Q: What does DFT-r2SCAN give for a rhenium substitutional in diamond cubic Si (total magnetic moment 2 μB for q = +1 and 1 μB for q = 0) (remark: one charge would lose its carrier to a band; this method missed its lab check)?
A: The E(1+/0) - E_VBM is -0.14 eV and the E_CBM - E(1+/0) is 0.92 eV.
Experiment gives Si (Fd-3m) a defect level below the conduction band of 0.35 eV (single crystal, for Re, donor, DLTS).